DFT results

α-cristobalite SiO2(101) with 4.9 OCH3 per nm², band of the Si-O stretch of O bonded to C and Si (mixed with the O-C stretch of CH3 bonded to O; motion of the slab's own bonds; 8 modes per cell), 1.6 nm² cell / r²SCAN+rVV10 (remark: such values missed their lab check in r2SCAN+rVV10; less sure, as it couples to atoms that were held) / harmonic band position averaged over modes with intensities as weights: 834 cm⁻¹ / ω_harm (D in place of H): 798 cm⁻¹
cubic La2O3, Au at an interstitial site / DD-RSH-CAM (remark: a lower state may be missing; spin-orbit coupling matters here, and is left out; the carriers may be the host's own; less sure for a partly filled d or f shell; r2SCAN misplaces the host's 4f levels; the host's gap may be too wide; this method missed its lab check) / ε(3+/+) − E_v: 2.07 eV / E_c − ε(3+/+): 4.15 eV
pristine Cu(110), surface Cu atom (bonded to 7 Cu, and to N of the adsorbate; 0.1 Å above the adsorbate-free surface's top heavy atom; one of 2 alike) beside the adsorbed product of the step SiMe3(NMe2) → SiMe3* + NMe2*, at a coverage of 0.93/nm² / r²SCAN+rVV10 (remark: the product may have lower forms) / d_min(Cu–Cu): 2.49 angstrom / largest bond length d(Cu–Cu): 2.59 angstrom / substrate–adsorbate bond distance d(Cu–N): 1.98 angstrom
the reaction SiF3CH3* → CH3* + SiF3* on Pt(111) / RPBE//rev-vdW-DF2 (remark: the reactant is unbound in this method, so this means little) / activation energy (E_a) relative to the adsorbed reactant state: 1.72 eV
InP (110) surface, no adsorbates, etch step SF4(g) → 2 F (each on 1 In) + SF2 (on 1 P) (SF4 breaking its S-F bond), 1.47 nm² slab cell / transition-state theory on r²SCAN+rVV10 (remark: not checked against measurements; the saddle may be that of another motion) / log10 of the first-order rate constant for the step from the initial state, in s⁻¹, at 25 °C: 10.8 / log10 of the first-order rate constant for the step from the initial state, in s⁻¹, at 250 °C: 11.4 / log10 of the first-order rate constant for the step from the initial state, in s⁻¹, at 600 °C: 11.8
N substituting for the Si atom at a dangling-bond site (three Si back bonds) near the SiO2/Si(001) interface, depth in Si = 0.8 Å, relative to interface 2 / TASK (remark: one site in one model; one charge is only metastable; the same calculation in HSE06 missed its lab check) / thermodynamic transition level ε(-1/-2) relative to the Si valence band maximum: 1.38 eV
reaction cyclo[CCCH2CCHCHCHCH]* → CH2CCHCHCHCHCC* on Al/Cu-terminated θ-CuAl2(101) / harmonic transition-state theory on optB88-vdW//rev-vdW-DF2 (remark: the same calculation in rev-vdW-DF2 missed its lab check on barriers) / lg(k_fwd/s⁻¹) at 200 °C: 3.2 / lg(k_fwd/s⁻¹) at 300 °C: 5.2 / lg(k_fwd/s⁻¹) at 400 °C: 6.6 / log10(k_rev/s⁻¹) at 300 °C: 4.8
perovskite SrTiO3 with 4 Ca for Sr and 4 Zr for Ti in 8 formula units, one quasi-random cell, stress-free, space group P1, pseudocubic axes a ≤ b ≤ c / LDA (remark: not checked against measurements; the perovskite cell's tilts and polarity may come from its cation order; the cell is polar, so this may be a frozen ferroelectric's response; omits the quantum motion that keeps real SrTiO3 non-polar; includes local shifts around the defects) / formal-charge ionic polarization: 6.2 μC/cm²